Simulation summary

* Cu2 La3 Ni4 (#12): DFT-r2SCAN electrons per atom (filled shells, Cu 3d) 9.7, band centre from the Fermi level (filled shells, Cu 3d) -3.30 eV
* C18 Er10 Mn13 (#217): DFT-r2SCAN electrons per atom (filled shells, Er 5d) 2.1, electrons per atom (filled shells, Mn 3d) 5.7, band centre from the Fermi level (filled shells, Mn 3d) -2.90 eV, electrons per atom (filled shells, C 2p) 3.3, band centre from the Fermi level (filled shells, C 2p) -3.99 eV
* VH2P3O10 (P21/c): r2SCAN+U electrons per atom (filled shells, O 2p) 4.9, band centre from the valence band top (filled shells, O 2p) -4.81 eV
* IrPd2Zn8 (Immm): DFT-r2SCAN electrons per atom (filled shells, Ir 5d) 8.6, band centre from the Fermi level (filled shells, Ir 5d) -2.73 eV, electrons per atom (filled shells, Pd 4d) 9.6, band centre from the Fermi level (filled shells, Pd 4d) -3.52 eV, electrons per atom (filled shells, Zn 3d) 10, band centre from the Fermi level (filled shells, Zn 3d) -7.57 eV
* C22H24CoN4O8 (P-1): r2SCAN+rVV10 electrons per atom (filled shells, N 2p) 3.2, band centre from the valence band top (filled shells, N 2p) -5.94 eV, electrons per atom (filled shells, H 1s) 0.6, band centre from the valence band top (filled shells, H 1s) -7.24 eV, electrons per atom (filled shells, Co 3d) 7.2, band centre from the valence band top (filled shells, Co 3d) -1.69 eV
* Ba2InHfO6 (Fm-3m): DFT-r2SCAN electrons per atom (filled shells, Ba 5p) 5.9, band centre from the Fermi level (filled shells, Ba 5p) -10.50 eV, electrons per atom (filled shells, In 5s) 0.5, band centre from the Fermi level (filled shells, In 5s) -4.92 eV, electrons per atom (filled shells, In 5p) 0.7, band centre from the Fermi level (filled shells, In 5p) -3.01 eV
* Ag2 Te3 Ti1 (#11): r2SCAN+rVV10 electrons per atom (filled shells, Te 5p) 4.5, band centre from the valence band top (filled shells, Te 5p) -2.86 eV
* C12H11BrN2O2S (#2): r2SCAN+rVV10 electrons per atom (filled shells, N 2p) 3.5, band centre from the valence band top (filled shells, N 2p) -6.64 eV, electrons per atom (filled shells, S 3p) 3.6, band centre from the valence band top (filled shells, S 3p) -3.84 eV, electrons per atom (filled shells, Br 4p) 5.7, band centre from the valence band top (filled shells, Br 4p) -0.81 eV
* Al18 Mg3 Ti2 (#227): DFT-r2SCAN electrons per atom (filled shells, Ti 3d) 3.4, band centre from the Fermi level (filled shells, Ti 3d) -1.81 eV, electrons per atom (filled shells, Al 3p) 2.2, band centre from the Fermi level (filled shells, Al 3p) -3.85 eV
* C15H10BrClO (#2): r2SCAN+rVV10 electrons per atom (filled shells, C 2p) 2.8, band centre from the valence band top (filled shells, C 2p) -4.76 eV, electrons per atom (filled shells, H 1s) 0.7, band centre from the valence band top (filled shells, H 1s) -5.75 eV, electrons per atom (filled shells, O 2p) 4.6, band centre from the valence band top (filled shells, O 2p) -2.96 eV
* Ag1 Ga2 Pt2 (#127): DFT-r2SCAN electrons per atom (filled shells, Ga 4p) 2.3, band centre from the Fermi level (filled shells, Ga 4p) -4.69 eV
* Hf2Ti3Si4 (P21/c): DFT-r2SCAN electrons per atom (filled shells, Hf 5d) 3.2, band centre from the Fermi level (filled shells, Hf 5d) -2.36 eV, electrons per atom (filled shells, Ti 3d) 3.0, band centre from the Fermi level (filled shells, Ti 3d) -1.60 eV, electrons per atom (filled shells, Si 3p) 3.0, band centre from the Fermi level (filled shells, Si 3p) -3.21 eV
* C8H17NSSi (P-1): r2SCAN+rVV10 electrons per atom (filled shells, C 2p) 3.2, band centre from the valence band top (filled shells, C 2p) -4.78 eV, electrons per atom (filled shells, S 3p) 4.4, band centre from the valence band top (filled shells, S 3p) -1.31 eV
* C1 Co2 Mn8 (#47): DFT-r2SCAN electrons per atom (filled shells, Mn 3d) 5.6, band centre from the Fermi level (filled shells, Mn 3d) -3.21 eV, electrons per atom (filled shells, Co 3d) 7.8, band centre from the Fermi level (filled shells, Co 3d) -2.36 eV, electrons per atom (filled shells, C 2p) 3.6, band centre from the Fermi level (filled shells, C 2p) -4.63 eV
* C6H18N2O10Te2V2 (#14): r2SCAN+U+rVV10 electrons per atom (filled shells, Te 5p) 1.8, band centre from the valence band top (filled shells, Te 5p) -4.06 eV
* Na2 O12 P4 Sr1 (#125): DFT-r2SCAN electrons per atom (filled shells, P 3p) 1.1, band centre from the valence band top (filled shells, P 3p) -5.38 eV, electrons per atom (filled shells, O 2p) 5.0, band centre from the valence band top (filled shells, O 2p) -2.55 eV
* Au4 Cu3 Mg2 (#12): DFT-r2SCAN electrons per atom (filled shells, Cu 3d) 9.8, band centre from the Fermi level (filled shells, Cu 3d) -2.67 eV, electrons per atom (filled shells, Au 5d) 9.8, band centre from the Fermi level (filled shells, Au 5d) -5.09 eV
* Ba1 Hf2 O5 (#12): DFT-r2SCAN electrons per atom (filled shells, Ba 5p) 5.9, band centre from the valence band top (filled shells, Ba 5p) -10.61 eV, electrons per atom (filled shells, Hf 5d) 1.8, band centre from the valence band top (filled shells, Hf 5d) -3.24 eV, electrons per atom (filled shells, O 2p) 5.0, band centre from the valence band top (filled shells, O 2p) -2.25 eV
* Cr1 Ga1 V4 (#12): DFT-r2SCAN electrons per atom (filled shells, V 3d) 3.9, band centre from the Fermi level (filled shells, V 3d) -1.61 eV, electrons per atom (filled shells, Cr 3d) 5.1, band centre from the Fermi level (filled shells, Cr 3d) -1.94 eV, electrons per atom (filled shells, Ga 4s) 1.2, band centre from the Fermi level (filled shells, Ga 4s) -7.42 eV
* In1 Pd3 Zr2 (#164): DFT-r2SCAN electrons per atom (filled shells, Zr 4d) 2.9, band centre from the Fermi level (filled shells, Zr 4d) -2.65 eV, electrons per atom (filled shells, Pd 4d) 9.2, band centre from the Fermi level (filled shells, Pd 4d) -3.66 eV, electrons per atom (filled shells, In 5s) 1.2, band centre from the Fermi level (filled shells, In 5s) -6.21 eV
* C15H9NO3 (#2): r2SCAN+rVV10 electrons per atom (filled shells, C 2p) 2.6, band centre from the valence band top (filled shells, C 2p) -5.28 eV, electrons per atom (filled shells, H 1s) 0.7, band centre from the valence band top (filled shells, H 1s) -5.97 eV, electrons per atom (filled shells, O 2p) 4.5, band centre from the valence band top (filled shells, O 2p) -4.20 eV
* Au4 Cu1 Ge1 (#12): DFT-r2SCAN electrons per atom (filled shells, Cu 3d) 9.8, band centre from the Fermi level (filled shells, Cu 3d) -2.22 eV, electrons per atom (filled shells, Au 5d) 9.7, band centre from the Fermi level (filled shells, Au 5d) -4.60 eV, electrons per atom (filled shells, Ge 4s) 1.7, band centre from the Fermi level (filled shells, Ge 4s) -8.42 eV
* Y4Ni3Ge (Pmm2): DFT-r2SCAN electrons per atom (filled shells, Ge 4p) 3.3, band centre from the Fermi level (filled shells, Ge 4p) -2.42 eV
* La3 Ni1 Si3 (#44): DFT-r2SCAN electrons per atom (filled shells, La 5d) 2.2, band centre from the Fermi level (filled shells, La 5d) -2.05 eV, electrons per atom (filled shells, La 4f) 0.2, band centre from the Fermi level (filled shells, La 4f) -1.51 eV, electrons per atom (filled shells, Ni 3d) 8.9, band centre from the Fermi level (filled shells, Ni 3d) -1.91 eV
* Al8 Ni3 Zn2 (#65): DFT-r2SCAN electrons per atom (filled shells, Ni 3d) 8.9, band centre from the Fermi level (filled shells, Ni 3d) -2.56 eV, electrons per atom (filled shells, Zn 3d) 9.9, band centre from the Fermi level (filled shells, Zn 3d) -8.37 eV, electrons per atom (filled shells, Al 3p) 2.4, band centre from the Fermi level (filled shells, Al 3p) -3.97 eV
* Sb2 Te6 Tl3 Y1 (#12): r2SCAN+rVV10 electrons per atom (filled shells, Sb 5p) 2.6, electrons per atom (filled shells, Te 5s) 1.8, band centre from the valence band top (filled shells, Te 5s) -10.99 eV, electrons per atom (filled shells, Te 5p) 4.4, band centre from the valence band top (filled shells, Te 5p) -2.38 eV
* N3 Na3 W1 (#9): DFT-r2SCAN electrons per atom (filled shells, W 5d) 3.6, band centre from the valence band top (filled shells, W 5d) -3.43 eV, electrons per atom (filled shells, N 2p) 4.3, band centre from the valence band top (filled shells, N 2p) -1.99 eV
* Al1 Hf1 Mg14 (#38): DFT-r2SCAN electrons per atom (filled shells, Hf 5d) 3.9, band centre from the Fermi level (filled shells, Hf 5d) -1.34 eV, electrons per atom (filled shells, Al 3p) 3.3, band centre from the Fermi level (filled shells, Al 3p) -2.60 eV
* Cl1 F2 La1 (#63): DFT-r2SCAN electrons per atom (filled shells, La 5d) 1.0, band centre from the valence band top (filled shells, La 5d) -3.17 eV, electrons per atom (filled shells, La 4f) 0.2, band centre from the valence band top (filled shells, La 4f) -2.59 eV, electrons per atom (filled shells, Cl 3p) 5.4, band centre from the valence band top (filled shells, Cl 3p) -0.96 eV
* P2 Ra2 Zn1 (#72): r2SCAN+rVV10 electrons per atom (filled shells, Zn 3d) 10, band centre from the valence band top (filled shells, Zn 3d) -6.88 eV, electrons per atom (filled shells, P 3p) 4.9, band centre from the valence band top (filled shells, P 3p) -1.62 eV
* C3 La2 N6 (#12): DFT-r2SCAN electrons per atom (filled shells, La 5d) 1.2, band centre from the valence band top (filled shells, La 5d) -3.66 eV, electrons per atom (filled shells, La 4f) 0.2, band centre from the valence band top (filled shells, La 4f) -2.26 eV, electrons per atom (filled shells, C 2p) 1.9, band centre from the valence band top (filled shells, C 2p) -4.64 eV
* Co1 Rh4 Ti1 Zn2 (#123): DFT-r2SCAN electrons per atom (filled shells, Ti 3d) 2.8, band centre from the Fermi level (filled shells, Ti 3d) -2.71 eV, electrons per atom (filled shells, Co 3d) 7.4, band centre from the Fermi level (filled shells, Co 3d) -3.56 eV, electrons per atom (filled shells, Rh 4d) 8.5, band centre from the Fermi level (filled shells, Rh 4d) -2.69 eV